[optB88-vdW//rev-vdW-DF2] reaction Ti(N(CH3)2)2Cl2(g) → 1/2 TiN(s) + C(s) + 1/2 TiCl4(g) + 3/4 N2(g) + 3 CH4(g) (remark: this method missed its lab check, putting depositions too far uphill): reaction energy without zero-point or thermal corrections = -1.69 eV, free energy of reaction, ΔGr, at 200 °C and a partial pressure of 1 bar for each gas = -3.89 eV, free energy of reaction, ΔGr, at 300 °C and a partial pressure of 1 bar for each gas = -4.29 eV, free energy of reaction, ΔGr, at 400 °C and a partial pressure of 1 bar for each gas = -4.68 eV
[r²SCAN+rVV10] β-Si3N4(0001) with 6.0 NH2 and 6.0 NH per nm², band of the symmetric N-H stretch of NH2 bonded to Hf (the lower in wavenumber of 2 such; one mode per cell) at the reacting site before the step N-HfCl(NH2)2* + NH3 → N-Hf(NH2)3* + HCl (earlier: HfCl4 binds at N-H and loses Cl as HCl, then NH3 replaces the grafted group's Cl with NH2, releasing HCl (twice)), 1.5 nm² cell (remark: not checked against measurements): IIR per cell (E ⊥ surface) = 0.2 km/mol
[DFT-HSE06] α-alumina, Mg-vacancy pair (Mg_Al–V_Al), energetically preferred configuration in each charge state (remark: the pair may not be bound; the supercell may bias an open shell's anisotropy; not checked against measurements): formation energy relative to the unstrained crystal at -1.5% hydrostatic volume strain, charge -2, Fermi energy at the valence band edge = 233 meV, formation energy relative to the unstrained crystal at +1.5% hydrostatic volume strain, charge -2, Fermi energy at the valence band edge = -249 meV, strain-induced shift in formation energy under -2% in-plane biaxial strain on (001), q = -2, EF = E_VBM = 142 meV, formation energy at -1% strain under [100] uniaxial stress relative to the unstrained crystal, charge state -2, energetically most favourable orientation, Fermi level at the valence band maximum = 12 meV, formation energy at +1% strain under [100] uniaxial stress relative to the unstrained crystal, charge state -2, energetically most favourable orientation, Fermi level at the valence band maximum = -150 meV
[DFT-r2SCAN] titanium aluminum nitride (TiAlN2) (I41/amd, No. 141), interstitial C (C_i), other low-lying configuration, C substitutes for a kicked-out N, surrounded by 3 Al and 3 Ti, distorted N sublattice, 0.04 Å off nearest ideal N site (remark: not checked against measurements): energy relative to r2SCAN's most stable site (C next to 1 N, host N displaced off the lattice sites), without zero-point energy = 0.10 eV
[optB86b-vdW on r²SCAN geometries] trimolybdenum silicide (Pm-3n, No. 223), Zn-on-Si substitution (Zn_Si) (remark: not checked against measurements): dissolution energy of Zn with elemental bulk Zn and Si as reference states = 1.07 eV
[rev-vdW-DF2] 3-layer InSe with stacking sequence AbbA-BccB-AbbA, stacking notation starts at the bottom, capitals mark anions (remark: not checked against measurements; sensitive to the choice of valence shells): binding energy per interface between layers = 15.88 meV/Å²
[DFT-HSE06] an O vacancy with added SH near the interface of amorphous Al2O3 on amorphous InGaZnO4, 0.2 Å into the amorphous InGaZnO4 from interface 1 (remark: one site in one model; a metastable level; the passivant doesn't stay bonded at the defect; an unsure charge correction; its depth differs with its charge; this method missed its lab check): thermodynamic charge-state transition energy (+4/+3) measured from the valence band top of amorphous InGaZnO4 = 1.24 eV
[rev-vdW-DF2] Hf(CpH)(NH2) adsorbed on Hf/N-terminated HfN(100) (remark: this method missed its lab check): formation energy relative to Hf(s), CH4(g), NH3(g) and H2(g) = 3.31 eV
[harmonic transition-state theory on r²SCAN+rVV10//rev-vdW-DF2] reaction CH3OH* → CH3* + OH* on Ru(0001) precovered with 2.9 tmm per nm², 1.02 nm² cell, tmm: trimethylenemethane (remark: the same calculation in rev-vdW-DF2 missed its lab check on clean surfaces' barriers; a lower path, on which other bonds change too, may exist; only an estimate, as no saddle converged): log₁₀ of the forward rate constant kf (s⁻¹) at 200 °C = -7.9, log₁₀ of the forward rate constant kf (s⁻¹) at 300 °C = -4.7, log₁₀ of the forward rate constant kf (s⁻¹) at 400 °C = -2.4, log10(k_rev/s⁻¹) at 300 °C, per site at unit coverages = -10.8, log10 of the probability of reaction per impinging gas molecule at 300 °C, provided the layer does not block it = -17.1
[DFT-HSE06] hexagonal boron nitride, B-N pair (B_N–N_B), at the measured lattice, charge -1, spin 1/2, about C1 symmetry, nucleus: B with 2 N at 1.44 to 1.49 Å and 1 B at 1.60 Å, with the most spin (remark: this charge is never the stable one; in a test radical the isotropic part was over 25% off the all-electron value): ¹¹B Fermi contact term A_iso = 1.15 MHz, ¹¹B anisotropic hyperfine constant b (A∥ = a + 2b) = 19.3 MHz
[r²SCAN+rVV10] Al-substituted wurtzite Zn0.67Mg0.33O (cation-site fraction 8.33%) with compensating cation vacancies (cation-site fraction 4.17%), fully relaxed, one Zn26Mg16Al4O48 SQS, uniform switching through the layered hexagonal (P6_3/mmc) structure: Ps = ΔP/2 along the c axis = 75.1 μC/cm2, anion switching displacement relative to the cations (mean) = 1.076 Å, path-averaged dynamical charge of the anion = -2.00 e
[DFT-HSE06] an O vacancy holding one H in amorphous In-Sc oxide (In:Sc = 5:1), Fermi level at the conduction band minimum, against ½O2 and ½H2 (remark: a learned potential made the glass; not checked against measurements; some of its traps are shallow in r2SCAN, and may ionise in a larger cell; at some sites another trap is over 1 eV lower): site-to-site variation (standard deviation) of ΔHf for the defect with charge -1 = 0.56 eV
[HSE06 on r²SCAN geometries] amorphous InGaO_x (In/Ga = 3/1), O atom (bonded to 2 In and 1 Ga; to 3 In and 1 Ga without the defect; 2.64 Å from the defect) at interstitial H (charge +1; as a hydroxyl; nearest metals In at 2.6 Å, In at 2.6 Å, In at 2.6 Å, In at 2.8 Å and In at 3.2 Å) (remark: such values missed their lab check; a learned potential made the glass; includes a lasting rearrangement of the glass): ¹⁷O quadrupole coupling constant (C_Q) = -3.92 MHz
[DFT-PBEsol] B-doped rutile TiO2 (3 B on Ti sites and 1 on interstitial sites per 12 f.u.), configuration: lowest energy found, geometry: stress-free, space group: P1, axes: ideal rutile with a ≤ b, single domain, 0 K, fixed strain (remark: the same calculation in r2SCAN+rVV10 missed its lab check; the rutile cell is partly reconstructed; the rutile cell can't hold a distortion that may lower it; the cell is polar, so this may be a frozen ferroelectric's response; undoped rutile TiO2 comes out much too soft): smallest principal static dielectric constant εs,min = 37.6, principal static dielectric constant ε2 (ε1 ≤ ε2 ≤ ε3) = 40.1, maximum principal static relative permittivity = 61.3
[ωB97M-V/SMD//B3LYP-D4] the aqueous cleavage of the B-N bond of B(NH2)2-NHB(NH2)2 (a cluster model of boron nitride) by OH⁻, 3 further explicit waters, etchant at 1 mol/L, associative path (remark: this method missed its lab check; the change with temperature is unreliable): largest free energy barrier at 80 °C measured from the reactants or any preceding minimum = 109.0 kJ mol⁻¹, log10 k (Eyring, per bond, k in s⁻¹, 80 °C, 1 M etchant) = -3.2
[TASK] an In dangling bond (backed by two P and one O) with Si in place of the In near the interface of Al2O3 on In-terminated InP(001), 0.3 Å into the InP from interface 2, the lower cation-terminated (001) face of InP against Al2O3 (remark: one site in one model; one charge is only metastable; the defect moves or rebonds away from this site; the same calculation in HSE06 missed its lab check): (+1/-2) charge transition level above the VBM of InP = 1.90 eV
[RPBE ΔSCF on r²SCAN+rVV10 geometries] bare (111)-oriented platinum surface, O atom (in C3NiO3; bonded to C; O-C 1.13 Å) of the adsorbed product of the step Ni(CO)4 → Ni(CO)3* + CO*, at a coverage of 0.94/nm² (remark: its lab check passed, but had no case like this; the program warned about the relaxation's electronic state; the product may have lower forms; a charge-transfer final state, so the main line may lie higher): O 1s binding energy (referenced to the Fermi level, calibrated to one measured line) = 532.63 eV
[rev-vdW-DF2] bare (111)-oriented rhodium surface, ordered monolayer of the alcohol C4H10O (R-OH → RO* + ½ H2, R = butyl), areal density 5.36 nm⁻², 1-molecule supercell: number of gauche torsions along the tails, Ng = 0 per cell, avg. no. of bonds to substrate = 2 per molecule, average O–Rh bond length (molecule–surface) = 2.12 Å
[RPBE on r²SCAN geometries] added Be atom in a-Ta50C25N25, largest interstitial voids as initial sites, relaxed, arithmetic mean over sites (remark: the same calculation in r2SCAN missed its lab check; a learned potential made the glass; the glass settled further at some sites; single hops understate the barrier to diffusion): min Em (single hop) = 1.19 eV
[DFT-HSE06] carbon (Fd-3m, No. 227), N-N pair (N_C–N_C), charge +1, spin 1/2, about D3d symmetry, nucleus: C with 1 N at 1.48 Å and 3 C at 1.53 to 1.55 Å, 1.48 Å from the atom with the most spin, mean of 6 alike: ¹³C hyperfine tensor eigenvalue with the smallest absolute value = -10.6 MHz, intermediate-magnitude principal value of the ¹³C hyperfine tensor = -14.0 MHz, ¹³C hyperfine tensor eigenvalue with the largest absolute value = -15.0 MHz, part of the ¹³C hyperfine constant a_iso due to core-electron spin polarization = 1.60 MHz
[DFT-HSE06] monoclinic gallium oxide, Ca-Hf pair (Ca_Ga–Hf_Ga), energetically preferred configuration in each charge state (remark: not checked against measurements): lowest eigenvalue of the elastic dipole tensor in charge state 0 (positive for lattice expansion) = 20.8 eV, intermediate principal elastic dipole component, charge 0 (sign convention: positive = expansive) = 23.4 eV, largest eigenvalue of the defect force-dipole tensor at charge 0 (positive when the defect expands the lattice) = 26.0 eV
[r²SCAN with a full core hole] amorphous Ga-Zn oxide (Ga:Zn = 1:5), O atom (of a hydroxyl; neighbours Zn at 2.06 Å (which has 4 O), Zn at 2.14 Å (5 O), Ga at 2.15 Å (5 O); H at 0.970 Å; 0.97 Å from the defect) at interstitial H (charge +1; as a hydroxyl; nearest metals Zn at 2.5 Å, Zn at 2.5 Å, Ga at 2.7 Å, Zn at 2.9 Å and Zn at 3.3 Å), 1 eV broadening, energy scale calibrated to ZnO's measured peak (remark: not checked against measurements; a learned potential made the glass): oxygen K-edge photoabsorption cross section at peak 1 of 2 = 1.33 Mb, peak absorption cross section at the oxygen K edge (2nd peak out of 2) = 0.83 Mb
[PBEsol (partly with r²SCAN force constants) + T-matrix] zinc blende Ge0.5Si0.5, N-on-Ge substitution (N_Ge), ordered approximant, uncharged defect, nitrogen relaxed out of the substitutional site, unpaired electrons: 1 (remark: not checked against measurements; leaves out scattering by the defect's spin or reorientation; from a small supercell, whose images affect the defect strongly; the real, disordered material conducts heat much less well): f_res,min from the phonon scattering phase shifts, sharp or broad resonance = 4.4 THz
[RPBE] diffusion of the pair of substitutional Ru and a vacancy on Al sites along the Σ5 (310)[001] symmetric tilt grain boundary in CsCl-type IrAl (remark: not checked against measurements; a path might leave an antisite behind; not relaxed in its magnetic state): migration barrier along [1-30] = 4.29 eV, excess migration barrier over bulk for the easiest direction = -2.49 eV, migration barrier in the easiest direction minus the bulk's, plus the segregation energy = -3.25 eV
[DD-PBE0 on HSE06 geometries] monoclinic hafnium oxide, Ta-Y pair (Ta_Hf–Y_Hf), charge -1, spin 1/2, about C1 symmetry, nucleus: Hf with 7 O at 2.01 to 2.28 Å, 3.4 Å from the atom with the most spin (remark: hardly checked against measurements for such a metal; the isotropic part lacks core polarization): ¹⁷⁷Hf isotropic hyperfine parameter a_iso = 4.54 MHz, dipolar ¹⁷⁷Hf hyperfine coupling constant T (A∥ = a_iso + 2T) = 0.59 MHz
[DD-PBE0] amorphous indium yttrium oxide (In:Y = 5:1 in atomic ratio) with interstitial hydrogen (remark: a learned potential made the glass; not checked against measurements): σ(Em,min) over sites, proton hop to another O, q = +1 = 0.25 eV
[r²SCAN+rVV10] H12Si108 model of a-Si:H with 10% H, reaction Si-H + CH3OH → Si-OCH3 + H2 of one molecule with one Si-H bond, minimum over the sampled bonds of this type (remark: this method missed its lab check on reaction energies; a learned potential made the glass; some cells of the glass have a lower form): E(reacted glass) + E(gas-phase by-product) − E(pristine glass) − E(gas-phase reactant) = -0.81 eV
[ωB97M-V//r²SCAN+rVV10] SiH(NMe2)3 adsorbed on bare wurtzite ZnO(10-10), coverage 0.75 per nm², reacted: split into SiC6H18N3 (on O and Zn) and H (on Zn), 1 Si-H bond opened (remark: not checked against measurements; other products may be lower): reactive adsorption energy relative to the gas-phase molecule (negative = exothermic) = -2.97 eV
[DFT-r2SCAN] added Ti atom in a-Al2O3, charge state +4, EF at midgap, averaged over the lowest-energy site of each cell (remark: not checked against measurements; a learned potential made the glass): solution energy with respect to elemental bulk Ti = -0.45 eV, formation energy with μ_Ti set to the energy of an isolated Ti atom = -5.09 eV
[r²SCAN+rVV10] 6-atom Re cluster on the clean TiSi2 (C54) (001) surface, lowest in energy among the heaped or upright isomers (remark: the thin slab distorts; the surface is metastable, as it has a lower form): minimum intra-cluster Re-Re bond length = 2.35 Å, nearest-neighbour distance to surface Si = 2.41 Å, qB(cluster) = -1.84 e, Σm_Hirshfeld over the cluster atoms (spin only) = 0.0 μB, metal–support adhesion energy of the whole cluster, with the free cluster held in its adsorbed shape (positive if bound) = 17.51 eV
[r²SCAN+rVV10 on rescaled r²SCAN geometries] Ti2AlN (P63/mmc), F trapped at a vacancy of N, F next to 6 Ti (remark: not checked against measurements): ZPE-uncorrected E_bind(F_i–vacancy) with attraction taken as positive = 1.15 eV, F–vacancy binding energy (relative to interstitial F, positive for attraction, with r2SCAN ZPE correction) = 1.14 eV
[DFT-HSE06] O vacancy near the interface of HfO2/SiO2 on Si(001) (model 2), 0.6 Å into the amorphous SiO2 from interface 3, the second interface of SiO2 with HfO2, at a site bonded to 1 Hf + 1 Si, Fermi level at the VBM of Si, against O2 molecules (remark: one site in one model; not checked against measurements): defect formation energy E_f for q = +1 = 5.78 eV, defect formation energy E_f for q = 0 = 5.74 eV